Simulation summary

DFT (PBEsol) gives orthorhombic RuCo6Rh2 (#71) a V/N of 11.1 Å³ per atom.
HISS predicts that orthorhombic MgAu6Zn5 (#71) has a theoretical E_gap of 0.00 eV.
DFT-LDA gives an indium atom occupying a silicon lattice site in tetragonal Zn2SnSiP4 (#82) (1 in 5) (remark: doubtful: it includes the strain energy of another functional's geometry) a substitution energy of 1.08 eV.
r2SCAN meta-GGA gives the tetragonal SrTaIr2Al (1 0 0) surface (#119) (4.2 Å film) a nearest-neighbor distance averaged over all atoms of 2.561 angstrom, a separation of the film's two opposite outermost atomic planes of 2.670 angstrom and a shortest interatomic distance of 2.407 angstrom.
DFT (PBEsol) predicts that the tetragonal Ti5Rh4Pt (1 1 0) surface (#123) (4.1 Å film) has a density of states N(E) averaged over approximately E_F ± 0.2 eV of 1.116 states/eV per atom.
DFT (PBEsol) gives the tetragonal CuInSn2 (1 1 0) surface (#123) (9.1 Å film) (remark: doubtful) a density of states N(E) averaged over approximately E_F ± 0.2 eV of 0.420 states/eV per atom.
revTPSS gives Ba2SrIrO6 (C2/m) (remark: doubtful: it includes the strain energy of another functional's geometry) an E_form of -2.07 eV per atom.
r2SCAN meta-GGA predicts that Pd substituting for Al (site 2 of 2) in D022 TiAl3 (I4/mmm) (1 in 27) has a substitution energy of -0.12 eV.